Computed values

We ran r2SCAN+rVV10 on the (10-1) surface of CuPO4 (space group C2/c) (remark: may be polar) and found that its specific surface energy is 1.03 J m⁻².
We ran r2SCAN+rVV10 on KBaSrPt(0001) surface (space group P3m1, #156) and found that its specific surface energy is 0.22 J m⁻².
We ran r2SCAN+rVV10 on the (0001) surface of ReSiN3 (space group P-3m1) and found that its specific surface energy is 0.22 J m⁻².
We ran DFT-r2SCAN on Er₃Pt₂(011̄2) surface (space group P3̄m1, #164) and found that its specific surface energy is 1.26 J m⁻².